Compound & Case & Method & Remark & Result \\
\hline
shorted capacitor of tetragonal (P4mm) BaTiO3 (001) on SrO-ended SrRuO3(001) and under TiN(001) & 17 cation planes thick, ending in TiO2, cubic perovskite SrRuO3 and rock-salt TiN strained to fit the film, abrupt single-domain model, polarized away from the top interface & r2SCAN+rVV10 & not checked against measurements; the top electrode is strained by up to 6.1% & relative change in out-of-plane lattice spacing from bulk to film center at the same in-plane lattice -0.1 % \\
short-circuited stack of SrO-terminated SrRuO$_3$(001) bottom electrode, tetragonal P4mm BaTiO$_3$ (001) film and Pd(001) top electrode & 17 cation planes thick, ending in TiO2, cubic perovskite SrRuO3 and fcc Pd strained to fit the film, abrupt single-domain model, polarized away from the top interface & r2SCAN+rVV10 & not checked against measurements & relative change in out-of-plane lattice spacing from bulk to film center at the same in-plane lattice -0.2 %; mean out-of-plane polar cation–anion displacement δ$_z$ in the bulk crystal 0.14 Å \\